Computed values

Compound & Case & Method & Remark & Result \\
\hline
tungsten substituting for hafnium near the interface of amorphous HfO$_2$ on amorphous SiO$_2$ & z = 0.3 Å into a-HfO$_2$ (z = 0 at interface 2), bonding neighbors: 7 O & HSE06 & one site in one model; this method missed its lab check & isotropic HFCC (183W) of the atom with the largest spin population, charge state -3 9.4 MHz \\
antipolar orthorhombic (Pbca) HfO2 with La on 3.12% of the cation sites and H on 1.56% of the anion sites & stress-free, one quasi-random Hf31LaO63H cell & HSE06 on r²SCAN+rVV10 geometries & not checked against measurements & highest occupied electronic level measured from that of the polar Pca2_1 structure, with energies lined up at the anions -0.06 eV; conduction-band-minimum shift from the polar Pca21 phase's value, anion-aligned -0.11 eV \\
elementary step SiH$_2$Cl$_2$* → SiH$_2$Cl* + Cl* on the Si termination of TaSi$_2$(10-12) at 15.7 nm⁻² F precoverage & lateral cell area: 1.53 nm² & harmonic transition-state theory on rev-vdW-DF2 & this method missed its lab check on clean surfaces' barriers; the surface itself rearranges; the layer rearranges into a lower form than its reference; it may split as it lands; the layer has a lower arrangement that the search missed; counts from the reactant's rearranged layer; the top may be too high, as its layer is in a higher form than the reactant's; the search may have missed a lower arrangement of the layer; may include a further rebuilding of the surface & log10 of the forward rate constant in s⁻¹ at 200 °C -19.8; log10 of the forward rate constant in s⁻¹ at 300 °C -14.3; log10 of the forward rate constant in s⁻¹ at 400 °C -10.4 \\
the gas-phase dissociative ionization e⁻ + SiMe3(NMe2) → SiMe3 + NMe2⁺ (rearranged) + 2 e⁻ & - & r²SCAN-D4//ωB97X-D3(BJ) & not checked against measurements & 0 K thermochemical threshold energy 9.69 eV \\
(0001) surface of β-Si$_3$N$_4$ bearing 6.0 OH and 6.0 NH per square nanometer & band of the rock of CH3 bonded to N (mixed with the antisymmetric deformation of CH3 bonded to N; the highest in wavenumber of 3 such; 3 modes per cell) at the reacting site after the step O-H* + Hf(NMe2)4 → O-Hf(NMe2)3* + HNMe2, A$_{cell}$ = 1.5 nm² & PBEsol & not checked against measurements; the product may have lower forms & absolute IR intensity A per cell (E-field perpendicular to the surface) 16 km/mol \\
wurtzite Al0.67Sc0.33N with Zn on 4.17% of the cation sites and Hf on 4.17% of the cation sites & stress-free, one quasi-random Al28Sc16Hf2Zn2N48 cell, uniform polarization reversal through the layered hexagonal structure & r²SCAN+rVV10 & - & transition-state volume per cation 22.50 Å3; axial ratio c/a at the transition state 1.290; theoretical E$_{gap}$ (at the transition state) 1.93 eV \\
CCC on O-precovered Ru(10-15) (14.8 O/nm²) & lateral cell area: 1.35 nm² & rev-vdW-DF2 & the surface itself rearranges; the layer rearranges into a higher form than its reference, and a lower one may exist; the search may have missed a lower arrangement of the layer & net adsorbate charge (Bader partitioning of the electron density) -1.12 e; adsorption-induced work function shift Δφ -0.12 eV; harmonic ν$_{max}$ of the adsorbate 1248 cm-1 \\
clean AlN(10-10) & reaction NH3(g) → NH2* + H* (dissociative adsorption; NH2 goes to the Al atom and H to the N atom) at two top atoms that face each other across a trough (bare Al and bare N), 1.23 nm² cell & rev-vdW-DF2//r²SCAN+rVV10 & not checked against measurements & E$_{ads}$ before reaction (negative = bound) -1.82 eV; overall reaction energy, from the separated reactants to the product -1.93 eV \\